First-principles data

compound  symmetry  method  absorption cross section per unit volume of a small sphere in water from 400 to 700 nm [μm²/μm³]  absorption cross section per unit volume of a small sphere in water from 700 to 1350 nm [μm²/μm³]
Hf$_6$PdTe$_2$  P$\bar{6}$2m  r2SCAN meta-GGA  14  4.1